Computed values

optB86b-vdW run on B1 TaC finished: density of states within about 0.4 eV of the Fermi level = 0.318 states/eV per atom
rSCAN run on NiAg2Al3 (space group P-6m2), neutral Al vacancy (3-fold site), 24-atom cell finished: density of states within about 0.4 eV of the Fermi level = 0.334 states/eV per atom
HSE06 run on rhombohedral CoTeS2 (space group R-3m, rhombohedral), phosphorus dopant on a sulfur site, 25% P-doped finished: density of states within about 0.4 eV of the Fermi level = 0.299 states/eV per atom
v2-sregTM run on Ac2VAlO6 (space group Fm-3m) finished: density of states within about 0.4 eV of the Fermi level = 0.344 states/eV per atom, spin polarisation near the Fermi level = 100 %, largest spin moment on one atom = 1.763 μB